At the HSE06 level, interstitial O near the a-ZrO2/a-Al2O3 interface (3.2 Å into the amorphous ZrO2 from interface 2, bonded to 2 O at charge +2, bonded to 3 Zr at charge -2) (remark: one site in one model; shallow levels aren't counted; its depth differs with its charge) shows a thermodynamically stable charge state with E_F at the valence band maximum of amorphous ZrO2 of 2 e and a q(E_F = E_CBM), a-ZrO2 of -2 e.